Compound	Space group	System	Method	Remark	Result
PdO2F	C2221, orthorhombic	-	r²SCAN	-	elastic Debye temperature θD 325.4 K
Zr2TiS2Se4	P3m1, trigonal	-	r2SCAN+rVV10	-	average volume per atom 23.5 Å^3/atom
Cs2NaBi	P63/mmc	-	r2SCAN+D4	doubtful	harmonic mean of the directional hole effective masses 0.825 m_e
In2Si	Fm-3m, cubic	-	WC	-	lowest zone-center optical phonon frequency (negative if imaginary) 106.9 1/cm
SrCaMg2Cu4	P4/mmm, tetragonal	-2% uniaxial strain along [100]	r²SCAN	-	density of states N(E) averaged over approximately EF ± 0.4 eV 0.415 states/eV per atom; E_strain 0.778 meV per atom; axial stress under uniaxial loading (tensile positive) -0.376 GPa
Au3Cu7	C2/m	-	HISS	-	density of states N(E) averaged over approximately EF ± 0.2 eV 0.209 states/eV per atom
V2Ru	I4/mmm, tetragonal	-	PET-OMat-S (machine-learned potential)	-	elastic stiffness coefficient c44 100.0 GPa; Poisson's ratio (Hill) 0.296; vL (polycrystal) 6.571 km s⁻¹; speed of sound (shear waves, polycrystal) 3.536 km s⁻¹; elastic Debye temperature θD 494.6 K
CdNi2	Pnma	-	r2SCAN+rVV10	-	computed energy band gap 0.00 eV